Computed values

compound, symmetry, case, method, remark, result
CuScSe₂, "C2/m, monoclinic", "neutral selenium monovacancy (VSe), Se-rich chemical potentials", r2SCAN, -, E_form 3.42 eV
(101)-oriented Be₂SnSiP₄ surface, "I-4, tetragonal", -, r2SCAN, may be polar, specific surface energy 1.22 J/m^2
KDyO₂, "R-3m, rhombohedral", start: r²SCAN, G0W0@r2SCAN, 4f levels left out, minimum over k of E_c(k) − E_v(k) in r2SCAN-based G0W0 6.43 eV; G₀W₀/r²SCAN gap difference E_g(direct) − E_g(fundamental) 0.00 eV
Nb₅₄O, "P4/mmm, tetragonal", spin polarisation off, r2SCAN, -, ρ 8.53 g/cm³; cohesion energy 6.45 eV per atom; total density of states (TDOS) at E_F 1.316 per eV per atom
TiCoPt₂, "P4/mmm, tetragonal", -, r2SCAN, -, B_0 228 GPa
Ba3Al2P4, Pnma, -, HSE06, -, computed minimum direct energy gap 2.00 eV
RbCu₂Se₂, "I4/mmm, tetragonal", -, r2SCAN+rVV10, -, ρ 5.60 g/cm³; decomposition energy ΔE_d (compound minus competing phases) -46 meV atom⁻¹; cohesion energy 3.55 eV per atom; total density of states (TDOS) at E_F 0.49 per eV per atom
BiO(CH4N2)(CH4PO3N2)(CH5PO3N2)2(OH)2, P1, "gap: HSE06, wavelength: 589, thickness: 500", "r2SCAN with independent particles and HSE06's gap, where absorption reaches 1 per μm", "by direct transitions alone, 0.05 eV above the indirect gap", optical absorption edge taken at α = 1 μm⁻¹ 3.83 eV